MoO₂(acac)2* → MoO(acac)2* + O* step on the (110) facet of Mo with a preadsorbed Zn layer of 14.3 per nm², 1.75 nm² cell, acac: acetylacetonate
functional: r2SCAN+rVV10//rev-vdW-DF2
remark: the same calculation in rev-vdW-DF2 missed its lab check on clean surfaces' barriers; it binds differently on the clean surface
difference in gas-referenced transition-state energy between the covered and clean surfaces (covered − clean): 5.41 eV

SiH₂I₂* → SiH₂I* + I* on Si-terminated C54-TiSi₂(111) with 15.4 F/nm² preadsorbed, A = 1.36 nm²
functional: rev-vdW-DF2
remark: this method missed its lab check on clean surfaces' barriers; the layer has a lower arrangement that the search missed; the surface itself rearranges; counts from the reactant's rearranged layer; the top may be too high, as its layer is in a higher form than the reactant's; may include a further rebuilding of the surface; it binds differently on the clean surface
difference in gas-referenced transition-state energy between the covered and clean surfaces (covered − clean): 2.13 eV

reaction Ru(cymene)(chd)* → Ru(cyclo[C(CH(CH2)(CH3))CHCHC(CH3)CHCH])(chd)* + H* on Ru(10-15) precovered with 5.9 O per nm², 1.69 nm² cell, chd: 1,3-cyclohexadiene, cymene: p-cymene
functional: rev-vdW-DF2
remark: this method missed its lab check on clean surfaces' barriers; the layer rearranges into a higher form than its reference, and a lower one may exist; the search may have missed a lower arrangement of the layer; the clean surface was searched harder than the layer
difference in gas-referenced transition-state energy between the covered and clean surfaces (covered − clean): 2.32 eV

the reaction H2* → 2 H* on Co/Si-terminated CoSi(100) precovered with 17.9 H per nm², 1.17 nm² cell
functional: optB88-vdW//rev-vdW-DF2
remark: the same calculation in rev-vdW-DF2 missed its lab check on clean surfaces' barriers; getting through the layer probably has a higher barrier; it binds differently on the clean surface
difference in gas-referenced transition-state energy between the covered and clean surfaces (covered − clean): 0.28 eV

the reaction Si2H6* + Cl* → SiH3SiH2* + HCl* on Ni-terminated δ-Ni2Si(100) (axes b < a < c) precovered with 5.7 Cl per nm², 1.05 nm² cell
functional: r2SCAN+rVV10//rev-vdW-DF2
remark: the same calculation in rev-vdW-DF2 missed its lab check on clean surfaces' barriers
difference in gas-referenced transition-state energy between the covered and clean surfaces (covered − clean): 2.21 eV

reaction Co(CO)* → Co* + CO* on Si-terminated CoSi2(111) precovered with 2.7 Co per nm², A = 1.12 nm²
functional: optB88-vdW//rev-vdW-DF2
remark: the same calculation in rev-vdW-DF2 missed its lab check on clean surfaces' barriers; only an estimate, as no saddle converged
difference in gas-referenced transition-state energy between the covered and clean surfaces (covered − clean): -0.18 eV

the reaction WO2Cl2* → WO2Cl* + Cl* on Si-terminated tetragonal WSi2(112) precovered with 12.9 O per nm², 1.24 nm² cell
functional: RPBE//rev-vdW-DF2
remark: the surface itself rearranges; may include a further rebuilding of the surface; it binds differently on the clean surface
difference in gas-referenced transition-state energy between the covered and clean surfaces (covered − clean): 2.42 eV

CH₃OH* → CH₃* + OH* over Rh(211) precovered with acetylacetonate at 1.7 nm⁻², 1.78 nm² cell, acac: acetylacetonate
functional: rev-vdW-DF2
remark: this method missed its lab check on clean surfaces' barriers; the clean surface's cell may differ in width
difference in gas-referenced transition-state energy between the covered and clean surfaces (covered − clean): 0.01 eV